Calculated properties

[r2SCAN meta-GGA] Pr₂ScRhO₆ [Pmc2₁]: ΔE_f = -3.04 eV atom⁻¹
[r²SCAN+rVV10] KThSe₄ [Pmmm]: volume = 29.9 Å^3/atom
[r2SCAN meta-GGA] NaZnF3 [R3c]: net magnetic moment μ = 0.00 μB per atom
[r2SCAN meta-GGA] SrPbAlNbO₆ [F-43m]: calculated density = 7.10 g/cm³, E_coh per atom = 5.99 eV atom⁻¹
[r2SCAN meta-GGA] RbAu (rubidium auride) [P6₃/mmc]: width of the spectral range with hyperbolic behavior = 0.76 eV, metric chroma (C*) = 11, L* value = 65, color coordinate a* = -3, b* component in CIE L*a*b* color space = 11, lowest principal plasma energy = 1.77 eV
[r²SCAN+rVV10 with independent particles and HSE06's gap, where absorption reaches 1 per μm] CsBr₂Cl (cesium dibromochloride) [Pmc2₁] (remark: by direct transitions alone, 0.15 eV above the indirect gap): optical absorption edge taken at α = 1 μm⁻¹ = 3.45 eV
[r²SCAN+rVV10] Ba₂LaCl₇ [C2/c]: calculated density = 4.03 g/cm³, ΔE vs. competing phases = 28 meV per atom, E_coh per atom = 4.73 eV atom⁻¹
[r²SCAN, quasi-harmonic to first order] Nb₂BN [Cmcm]: average linear CTE at room temperature (r2SCAN) = 6.0 10⁻⁶/K, r²SCAN mean coefficient of linear thermal expansion (CLTE) between 300 and 1000 K = 7.2 10⁻⁶/K, average Grüneisen parameter at room temperature (r2SCAN) = 1.84
[r²SCAN, from the optical spectrum] KB4N4 [P-6m2]: plasma frequency of the conduction electrons = 2.40 eV
[r2SCAN meta-GGA] Hf₂TcIn [P4/mmm]: volume = 19.4 Å^3/atom
[r2SCAN meta-GGA] Sn₃O₂F₂ [P-42₁c]: calculated density = 4.60 g/cm³, ΔE vs. competing phases = 44 meV per atom, E_coh per atom = 4.25 eV atom⁻¹
[r²SCAN+rVV10] MgZrRu2 [Fm-3m]: calculated density = 8.32 g/cm³, E_coh per atom = 5.60 eV atom⁻¹, density of states at the Fermi energy = 0.835 per eV per atom
[r²SCAN+D3] BiAl(BO₃)₂ [C2]: total hyperbolic bandwidth = 482 cm-1, wavenumber of the softest optical phonon = 123 cm-1
[r²SCAN+rVV10] Au₃Sc₂InO₆ [P6₃/mcm]: ΔE_f = -2.02 eV atom⁻¹
[r²SCAN+rVV10] HgZnAsO₄ [P-1]: ΔE_f = -1.29 eV atom⁻¹
[HSE06 hybrid DFT] TlInCl2 [Amm2]: computed min. direct gap = 2.17 eV